First-principles data

formula & space group & system & method & remark & isotropic ²⁹Si hyperfine coupling a [MHz] & axial ²⁹Si hyperfine coupling b (A∥ = a + 2b) [MHz] \\
\hline
diamond cubic Si & - & $\mathrm{Al_{Si}}$–$\mathrm{Au_{Si}}$ pair, charge 0, spin 1, about C3v symmetry, nucleus: Si with 4 Si at 2.34 to 2.36 Å, 3.91 Å from the atom with the most spin, mean of 6 alike & DD-PBE0 on HSE06 geometries & the ground state is unsure; the isotropic part lacks core polarization & -2.97 & -1.88 \\
4H-SiC & - & $\mathrm{Mg_{Si}}$–$\mathrm{P_{C}}$ pair, 4H polytype, charge 0, spin 1/2, on the quasi-cubic site of C and the quasi-cubic site of Si, about Cs symmetry, nucleus: Si with 4 C at 1.87 to 1.91 Å, 1.88 Å from the atom with the most spin & DD-PBE0 on HSE06 geometries & the isotropic part lacks core polarization & 22.6 & -0.76 \\
zinc-blende Si$_{0.5}$Ge$_{0.5}$ & - & $\mathrm{B_{Si}}$–$\mathrm{F_{i}}$ pair, an ordered alloy, charge -1, spin 1/2, about C3v symmetry, nucleus: Si with 4 Ge at 2.40 to 2.41 Å, 3.83 Å from the atom with the most spin, mean of 3 alike & r2SCAN on HSE06 geometries & this charge is never the stable one; probably depends on the cell's size; rough, as it's sensitive to the k-mesh; the isotropic part lacks core polarization & -10.2 & 0.15 \\
β-Si3N4 & P63/m & Tc on Si's site, charge +1, spin 1, about Cs symmetry, nucleus: Si with 4 N at 1.72 to 1.76 Å, 3.23 Å from the atom with the most spin, mean of 2 alike & DD-PBE0 on HSE06 geometries & the isotropic part lacks core polarization & -9.71 & -1.20 \\